DFT results

* ferroelectric orthorhombic hafnium oxide, W_{Hf} center, charge -2, spin 1, about C1 symmetry, nucleus: Hf with 7 O at 2.08 to 2.27 Å, 3.78 Å from the atom with the most spin: r²SCAN on HSE06 geometries (remark: hardly checked against measurements for such a metal; this charge is never the stable one; the electron may be partly the host's own; the isotropic part lacks core polarization) Hf-177 isotropic HFCC 5.79 MHz, ¹⁷⁷Hf dipolar HFC A_dip (A∥ = A_iso + 2A_dip) 0.38 MHz